Simulation summary

formula, space group, case, method, ideal strength τ_max for (001)[100] shear [GPa], γ at τ_max [%]
LaYB8, P42/mnm, "plane: (0 0 1), along: 1 0 0", r2SCAN, 18.8, 30